Computed values

Within DFT-r2SCAN, an O interstitial defect in Nb2RuB2 in P4/mnc is found to have a difference in total cell magnetic moment (with minus without one interstitial O atom) of 0.00 Bohr magnetons.
Within DFT-r2SCAN, an O interstitial defect in HfTi4N4 in I4/m is found to have a difference in total cell magnetic moment (with minus without one interstitial O atom) of 0.00 Bohr magnetons.